First-principles data

crystal & space group & case & functional & remark & result \\
\hline
Si–N bond cleavage by water, assisted by acetic acid, in the aqueous phase for the silicon nitride cluster Si(NH$_2$)$_3$–N(SiH$_3$)$_2$ & - & 3 additional explicit water molecules, 1 M etchant, associative mechanism & ωB97M-V/C-PCM//B3LYP-D4 & this method missed its lab check; in ωB97M-V/SMD it lies below a neighboring minimum, so is no barrier from that side & Gibbs free energy of the second transition state (H transfer) relative to the separated reactants at 25 °C 13.9 kJ/mol \\
orthorhombic ZrAl & Cmcm & Cl at a vacancy of Al near Al on Zr's site & RPBE & not checked against measurements; may depend on the cell's size & formation energy relative to that of off-center Cl on Zr's site -0.73 eV \\